First-principles data

With r2SCAN+rVV10, we obtain for polar orthorhombic (Pca21) HfO2 with Gd on 6.25% of the cation sites and compensating vacancies on 1.56% of the O sites ((001) film at -3% biaxial strain, one quasi-random Hf30Gd2O63 cell) a mean Bader charge of Gd of 2.19 e, a mean Bader charge of Hf of 2.72 e and a mean Bader charge of O of -1.36 e. Calculations on Gd-doped tetragonal (P42/nmc) Hf0.5Zr0.5O2 with Gd on 6.25% of cation sites and compensating vacancies on 1.56% of O sites (clamped to the polar phase's (111) plane at 0% biaxial strain, in its own lowest orientation, one quasi-random Hf15Zr15Gd2O63 cell) with r2SCAN+rVV10 (remark: the tetragonal cell is distorted, and is tetragonal only on average) yield a mean Bader charge of Gd of 2.23 e, a mean Bader charge of Hf of 2.73 e, a mean Bader charge of Zr of 2.70 e and a mean Bader charge of O of -1.36 e.